Simulation summary

At the PBEsol on r2SCAN geometries level, Sn dissolved in orthorhombic ZrSi2 (zirconium disilicide) (No. 63) (chemical-potential range limited by precipitation of the pure elements or by vacancies forming spontaneously, without other compounds as competing phases) (remark: not checked against measurements) shows a Zr-rich equilibrium activation enthalpy of interstitial diffusion, with its most stable site as the zero of energy of 6.23 eV and a Si-rich equilibrium activation enthalpy of interstitial diffusion, with its most stable site as the zero of energy of 5.09 eV.

At the r2SCAN on HSE06 geometries level, Ta_{Hf}–La_{Hf} in monoclinic hafnium oxide (charge +1, spin 1/2, about C1 symmetry, nucleus: Hf with 7 O at 2.00 to 2.42 Å, 2.09 Å from the atom with the most spin) shows a Voronoi spin population of the atom of -0.012 electrons.

According to DFT-r2SCAN, the 96 O atoms in amorphous ternary oxide containing indium and zinc in a mole ratio of 2 to 1 (defect-free, melt-quenched sample 4) (remark: not checked against measurements; a learned potential made the glass) has an initial-state O 1s BE shift vs. the overall O mean, averaged over the 13 atoms with 2 In and 1 Zn nearest neighbors of -0.21 eV, an initial-state O 1s BE shift vs. the overall O mean, averaged over the 16 atoms with 2 In and 2 Zn nearest neighbors of -0.01 eV, an initial-state O 1s core-level shift (CLS) from the mean binding energy of all O sites, averaged over the 10 with 3 In nearest neighbours of -0.19 eV, an initial-state O 1s BE shift vs. the overall O mean, averaged over the 22 atoms with 3 In and 1 Zn nearest neighbors of 0.09 eV, an initial-state O 1s core-level shift (CLS) from the mean binding energy of all O sites, averaged over the 21 with 4 In nearest neighbours of 0.18 eV and an initial-state O 1s BE shift vs. the overall O mean, averaged over the 8 atoms with 1 In and 3 Zn nearest neighbors of -0.06 eV.

According to r2SCAN+rVV10, the etch step *AlF2 + *O + HF(g) + HF(g) → *AlF2-F + *O-H + HF(g) (HF splitting its H-F bond over AlF2 and O, with a second HF as the proton's relay) on fluorinated α-Al2O3(0001) (5.1 nm⁻² terminal F, 5.1 nm⁻² bridging F) (supercell cross-section 1.37 nm²) (remark: not checked against measurements; a barrierless path may exist; a higher saddle may lie on the way; the molecule first splits at other atoms; the saddle covers only a later part of the step) has a forward barrier from the adsorbed state of 0.66 eV and a transition state energy ETS referenced to the free reactants of -0.98 eV.

At the RPBE//rev-vdW-DF2 level, CF2C(O)O* → CF2* + CO2* on Rh(100) (remark: not checked against measurements) shows a reaction energy with each species adsorbed separately of -0.37 eV.

At the r2SCAN on r2SCAN+rVV10 geometries level, a C atom (bonded to 3 H and C; C-C 1.51 Å) of intact adsorbed (3-aminopropyl)triethoxysilane on bare Ru(0001) (coverage 0.63 per nm²) (remark: a charge-transfer final state, so the main line may lie higher) shows a final-state partial charge on C from Bader analysis, including the charge of the core hole of -1.18 e and a Bader electron gain ΔN of the adsorbate in response to core ionization (overestimates the transferred charge) of 0.72.

According to r2SCAN+rVV10, Hf0.25Zr0.75O2:Si (Pca2₁, Si on 6.25% of cation sites) (unstressed, disorder represented by a single Zr23Hf7Si2O64 quasirandom cell) (remark: not checked against measurements; a more distorted form of the stress-free polar phase is lower; uncertain, as one strain is very soft) has a bulk modulus (Voigt–Reuss–Hill average) of 195 GPa and a GH of 86 GPa.

At the DFT-r2SCAN level, a Ga atom (bonded to 4 O; 3.25 Å from the defect) at an O vacancy holding one H (charge +1; as H on metal; the missing O was bonded to 1 In and 3 Ga; nearest metals Ga at 1.9 Å, Ga at 2.1 Å, Ga at 2.5 Å, In at 2.5 Å and Ga at 3.2 Å) in amorphous multicomponent oxide with In, Ga and Zn cations in a mole ratio of 1:4:1 (remark: not checked against measurements; a learned potential made the glass; without the cell's charged background, about 0.2 eV higher per unit of positive charge; with the core hole its sign may differ) shows an initial-state Ga 1s core-level binding energy shift relative to the Ga average in the defect-free film of 0.24 eV and a Ga 1s binding energy shift without final-state effects, relative to the same atom in the absence of the defect of 0.00 eV.

At the ωB97M-V//ωB97X-D3(BJ) level, the metathesis reaction VCl4 + SiH2Cl2 → VHCl3 + SiHCl3 in the gas phase (remark: not checked against measurements) shows an enthalpy barrier at 298 K with respect to the free reactants on the doublet potential energy surface of 98.3 kJ mol⁻¹.

At the DFT-r2SCAN level, (001) cleavage through a layer of substitutional Ru on Mo sites in tetragonal MoSi2 (molybdenum disilicide) (No. 139) (C11b structure, Ru sheet of 2.44 nm⁻² or 1 per 4 primitive surface cells, uncharged cell, fracture plane between atomic layers spaced 1.33 Å, Si outermost on each face, relaxed cleaved surface carrying the Ru) shows a q_Bader(Ru) of -0.88 e, a shortest Ru-Si interatomic distance of 2.472 Å and a vertical position of Ru with respect to the outermost host atom (positive outward) of -1.36 Å.

At the r2SCAN-D4//rev-vdW-DF2 level, the sublimation Bi2(Et)4(s) → Bi2(Et)4(g) (molecular crystal, space group P21/c, 2 formula units per primitive cell) (remark: the same calculation in rev-vdW-DF2 missed its lab check on differences between like compounds) shows an energy of sublimation in the static-lattice approximation of 94.6 kJ mol⁻¹, a solid-to-gas enthalpy change at 298 K of 90.9 kJ mol⁻¹ and a dispersion component (D4) of the static energy of sublimation of 60.8 kJ mol⁻¹.

At the HSE06 + one-dimensional multiphonon theory level, Vac_{Si}–P_{Si} in alpha-quartz silica (No. 154) (net magnetization 0 μB (q = -1), 1 μB (q = -2)) (remark: a lower electronic state was found; one charge is never the lowest (negative U); one vibration describes it poorly; the repulsion is overstated; such values missed their lab check badly, and real capture can be far faster) shows a direct NMP electron capture cross section, 300 K, charge state -1 of 2e-21 cm², a direct NMP electron capture cross section, 150 K, charge state -1 of 4e-24 cm², a direct NMP electron capture cross section, 450 K, charge state -1 of 4.3e-20 cm², an electron capture coefficient Cn at 300 K by direct multiphonon capture, initial charge state -1 of 3.4e-14 cm³/s and a thermal activation energy of σn near 300 K, electron capture at q = -1 of 0.21 eV.

According to DFT-HSE06, the oxygen vacancy with an added fluorine atom near the interface of amorphous Al2O3 deposited on β-Ga2O3(-201) (in the amorphous Al2O3, 1.4 Å away from interface 1) (remark: one site in one model; a lower structure may be missing; not checked against measurements) has a binding energy (positive if bound) relative to interstitial F 5.2 Å into the amorphous Al2O3 (Fermi level at the VBM of β-Ga2O3) of 3.73 eV and a binding energy (positive if bound) relative to interstitial F 5.2 Å into the amorphous Al2O3 (Fermi level at mid-gap of β-Ga2O3) of 3.73 eV.

According to r2SCAN on HSE06 geometries, Ga_{Sn}–Ga_{Sn} in cassiterite (tin dioxide) (charge -1, spin 1/2, about Cs symmetry, nucleus: Ga with 6 O at 1.94 to 2.17 Å, part of the defect, 2.17 Å from the atom with the most spin) has a ⁶⁹Ga nuclear quadrupole coupling eQV_zz/h of 10.9 MHz and a Voronoi spin population of the atom of -0.007 electrons.

At the rev-vdW-DF2 level, Cl* on Ir(111) with 3.9 pre-adsorbed N* per nm² (cell cross-section 1.03 nm^2) shows a net Bader charge of the adsorbate of -0.31 e, an adsorbate-induced work function change of -0.14 eV and a highest unscaled harmonic adsorbate frequency ω_max of 218 cm⁻¹.

According to HISS, V_O near the a-Al2O3/bixbyite-In2O3(001) interface (0.1 Å into the bixbyite In2O3 from interface 2, at a site bonded to 1 Al + 2 In) (remark: one site in one model; a metastable level in HSE06; the same calculation in HSE06 missed its lab check) has an EV-referenced ε(+1/0) of bixbyite In2O3 of 2.93 eV.